Q: What does DFT-r2SCAN give for NbZr<sub>5</sub>C<sub>6</sub> in C2/m, monoclinic?
A: The reflectance (450 nm) is 41 %, the reflectance (550 nm) is 41 %, the reflectance (633 nm) is 42 % and the reflectance (650 nm) is 43 %.

Q: What does DFT-r2SCAN give for Y2RuPt3Ga4 in P-4m2?
A: The reflectance (450 nm) is 54 %, the reflectance (550 nm) is 55 %, the reflectance (633 nm) is 54 % and the reflectance (650 nm) is 54 %.

Task: estimate the DFT-r2SCAN result for ordered Mg<sub>1.5</sub>Zn<sub>0.5</sub>Ag in P4/mmm, tetragonal.
Answer: reflectance (450 nm) 85 %, reflectance (550 nm) 84 %, reflectance (633 nm) 83 % and reflectance (650 nm) 83 %

Task: estimate the DFT-r2SCAN result for CaScMg6 in P-6m2.
Answer: reflectance (450 nm) 66 %, reflectance (550 nm) 65 %, reflectance (633 nm) 65 % and reflectance (650 nm) 66 %

Task: estimate the DFT-r2SCAN result for Ti7NbN8 in Fm-3m.
Answer: reflectance (450 nm) 38 %, reflectance (550 nm) 79 %, reflectance (633 nm) 89 % and reflectance (650 nm) 90 %

Q: What does DFT-r2SCAN give for InHfMg in P6<sub>3</sub>/mmc, hexagonal?
A: The reflectance (450 nm) is 54 %, the reflectance (550 nm) is 55 %, the reflectance (633 nm) is 50 % and the reflectance (650 nm) is 49 %.

Task: estimate the DFT-r2SCAN result for ZnNiZr in P-62m, hexagonal.
Answer: reflectance (450 nm) 59 %, reflectance (550 nm) 59 %, reflectance (633 nm) 59 % and reflectance (650 nm) 59 %

Task: estimate the DFT-r2SCAN result for V<sub>3</sub>SiC<sub>2</sub> in P6<sub>3</sub>/mmc, hexagonal.
Answer: reflectance (450 nm) 44 %, reflectance (550 nm) 39 %, reflectance (633 nm) 46 % and reflectance (650 nm) 46 %

Task: estimate the DFT-r2SCAN result for AgZr<sub>2</sub>C in R-3m, rhombohedral.
Answer: reflectance (450 nm) 38 %, reflectance (550 nm) 32 %, reflectance (633 nm) 48 % and reflectance (650 nm) 51 %

Q: What does DFT-r2SCAN give for In<sub>2</sub>Au<sub>6</sub>Ti in C2/m, monoclinic?
A: The reflectance (450 nm) is 59 %, the reflectance (550 nm) is 65 %, the reflectance (633 nm) is 66 % and the reflectance (650 nm) is 66 %.

Q: What does DFT-r2SCAN give for Ru<sub>2</sub>Sm in P6<sub>3</sub>/mmc, hexagonal?
A: The reflectance (450 nm) is 60 %, the reflectance (550 nm) is 66 %, the reflectance (633 nm) is 66 % and the reflectance (650 nm) is 66 %.

Task: estimate the DFT-r2SCAN result for Au₂ZnSn in #11.
Answer: reflectance (450 nm) 75 %, reflectance (550 nm) 79 %, reflectance (633 nm) 82 % and reflectance (650 nm) 82 %

Task: estimate the DFT-r2SCAN result for Cu3SiSe2S2 in C2.
Answer: reflectance (450 nm) 24 %, reflectance (550 nm) 17 %, reflectance (633 nm) 13 % and reflectance (650 nm) 12 %

Task: estimate the DFT-r2SCAN result for In<sub>3</sub>CuSr<sub>4</sub> in Pmm2, orthorhombic.
Answer: reflectance (450 nm) 45 %, reflectance (550 nm) 44 %, reflectance (633 nm) 52 % and reflectance (650 nm) 54 %

Task: estimate the DFT-r2SCAN result for Au<sub>7</sub>Pd in Fm-3m, cubic.
Answer: reflectance (450 nm) 55 %, reflectance (550 nm) 58 %, reflectance (633 nm) 67 % and reflectance (650 nm) 70 %

Q: What does DFT-r2SCAN give for SnGaY<sub>4</sub>N in Cmcm, orthorhombic?
A: The reflectance (450 nm) is 39 %, the reflectance (550 nm) is 41 %, the reflectance (633 nm) is 49 % and the reflectance (650 nm) is 51 %.

Task: estimate the DFT-r2SCAN result for Au4Sb in I4/m.
Answer: reflectance (450 nm) 65 %, reflectance (550 nm) 70 %, reflectance (633 nm) 72 % and reflectance (650 nm) 72 %

Q: What does DFT-r2SCAN give for IrCaGe in P4/nmm, tetragonal?
A: The reflectance (450 nm) is 37 %, the reflectance (550 nm) is 46 %, the reflectance (633 nm) is 49 % and the reflectance (650 nm) is 49 %.

Q: What does DFT-r2SCAN give for Al<sub>4</sub>Pt<sub>3</sub>Sr<sub>2</sub>Si in P-4m2, tetragonal?
A: The reflectance (450 nm) is 59 %, the reflectance (550 nm) is 69 %, the reflectance (633 nm) is 67 % and the reflectance (650 nm) is 66 %.

Task: estimate the DFT-r2SCAN result for Ti2Ta3W2 in C2/m.
Answer: reflectance (450 nm) 48 %, reflectance (550 nm) 51 %, reflectance (633 nm) 55 % and reflectance (650 nm) 56 %

Task: estimate the DFT-r2SCAN result for Al<sub>8</sub>LaSr<sub>3</sub> in P3m1, trigonal.
Answer: reflectance (450 nm) 58 %, reflectance (550 nm) 58 %, reflectance (633 nm) 59 % and reflectance (650 nm) 60 %

Q: What does DFT-r2SCAN give for Ag<sub>3</sub>CaO<sub>4</sub> in Pm-3n, cubic?
A: The reflectance (450 nm) is 16 %, the reflectance (550 nm) is 24 %, the reflectance (633 nm) is 9 % and the reflectance (650 nm) is 6 %.

Task: estimate the DFT-r2SCAN result for AlNbTiC in P6<sub>3</sub>mc, hexagonal.
Answer: reflectance (450 nm) 47 %, reflectance (550 nm) 42 %, reflectance (633 nm) 46 % and reflectance (650 nm) 47 %

Q: What does DFT-r2SCAN give for CuYGe<sub>2</sub> in P2<sub>1</sub>/m, monoclinic?
A: The reflectance (450 nm) is 56 %, the reflectance (550 nm) is 56 %, the reflectance (633 nm) is 57 % and the reflectance (650 nm) is 57 %.